With r2SCAN, we obtain for Ti3MoRh2 intermetallic (P4/mmm, tetragonal) a near-Fermi-level density of states (DOS, window half-width ≈ 0.4 eV) of 0.700 states/eV per atom. With r2SCAN, we obtain for a neutral vacant palladium site (Va_Pd) (site 2 of 5) in VPd14Al intermetallic (P4/mmm, tetragonal) (32 atoms per supercell) a near-Fermi-level density of states (DOS, window half-width ≈ 0.4 eV) of 1.095 states/eV per atom, a spin polarization around the Fermi energy of 21.60 %, a total spin magnetic moment of the cell of 0.898 Bohr magnetons and a maximum spin magnetic moment on a single atom of 1.667 Bohr magnetons. Calculations on a substitutional nitrogen impurity at the carbon site (N_C) (site 2 of 2) in Ti4C3S (P6_3/mmc, hexagonal) (16.7% N doping) with r2SCAN+D3(BJ) yield a near-Fermi-level density of states (DOS, window half-width ≈ 0.4 eV) of 0.345 states/eV per atom. With HSE06, we obtain for Sb substituting for S in Ti2N2S (P63/mmc) (1 in 6) a near-Fermi-level density of states (DOS, window half-width ≈ 0.4 eV) of 0.097 states/eV per atom. Calculations on yttrium iridium rhodium germanide (Y2IrRh3Ge4) (C222, orthorhombic) with PBEsol yield a near-Fermi-level density of states (DOS, window half-width ≈ 0.4 eV) of 0.455 states/eV per atom. Calculations on a substitutional platinum impurity at the niobium site (Pt_Nb) in A15 Nb3Au (on 1 of 24 sublattice sites) with OFR2 yield a near-Fermi-level density of states (DOS, window half-width ≈ 0.4 eV) of 1.061 states/eV per atom. With r2SCAN, we obtain for Ca substituting for La in LaCuO3 (R-3c) (1 in 8) a near-Fermi-level density of states (DOS, window half-width ≈ 0.4 eV) of 0.222 states/eV per atom. Calculations on Ba2Pt2Ga3Pb intermetallic (P1, triclinic) with LDA yield a near-Fermi-level density of states (DOS, window half-width ≈ 0.4 eV) of 0.528 states/eV per atom. Calculations on CaAg2Al2 (P4/nmm) with BEEF-vdW yield a near-Fermi-level density of states (DOS, window half-width ≈ 0.4 eV) of 0.500 states/eV per atom. Calculations on a neutral vacant cobalt site (Va_Co) in W2Rh3Co3 intermetallic (P-6m2, hexagonal) (24 atoms per supercell) with r2SCAN yield a near-Fermi-level density of states (DOS, window half-width ≈ 0.4 eV) of 0.626 states/eV per atom, a spin polarization around the Fermi energy of -10.69 %, a total spin magnetic moment of the cell of 9.594 Bohr magnetons and a maximum spin magnetic moment on a single atom of 1.555 Bohr magnetons. With PBEsol, we obtain for double perovskite Sr2CeIrO6 a near-Fermi-level density of states (DOS, window half-width ≈ 0.4 eV) of 0.488 states/eV per atom and a spin polarization around the Fermi energy of -21.36 %. With optB88-vdW, we obtain for a neutral vacant antimony site (Va_Sb) in Sc4SbS2 (P2_1/m, monoclinic) (28 atoms per supercell) a near-Fermi-level density of states (DOS, window half-width ≈ 0.4 eV) of 0.722 states/eV per atom. With PBEsol, we obtain for a substitutional nickel impurity at the iron site (Ni_Fe) (site 1 of 3) in Fe7Co intermetallic (I4/mmm, tetragonal) (on 1 of 28 sublattice sites) a near-Fermi-level density of states (DOS, window half-width ≈ 0.4 eV) of 0.897 states/eV per atom, a spin polarization around the Fermi energy of 11.13 %, a total spin magnetic moment of the cell of 70.65 Bohr magnetons and a maximum spin magnetic moment on a single atom of 2.510 Bohr magnetons. With HSEsol, we obtain for a neutral vacant hafnium site (Va_Hf) (13-fold site) in cobalt hafnium silicide (Co2Hf3Si4) (C2/m, monoclinic) (27 atoms per supercell) a near-Fermi-level density of states (DOS, window half-width ≈ 0.4 eV) of 0.359 states/eV per atom. With EV93, we obtain for a substitutional lithium impurity at the silver site (Li_Ag) (next to 4 Ag and 12 Au) in SrAu8Ag3 intermetallic (Cm, monoclinic) (11.1% Li doping) a near-Fermi-level density of states (DOS, window half-width ≈ 0.4 eV) of 0.247 states/eV per atom. Calculations on a substitutional manganese impurity at the palladium site (Mn_Pd) in Pd2In3 intermetallic (P-3m1, trigonal) (on 1 of 12 sublattice sites) with r2SCAN (remark: doubtful) yield a near-Fermi-level density of states (DOS, window half-width ≈ 0.4 eV) of 0.312 states/eV per atom and a spin polarization around the Fermi energy of -4.29 %.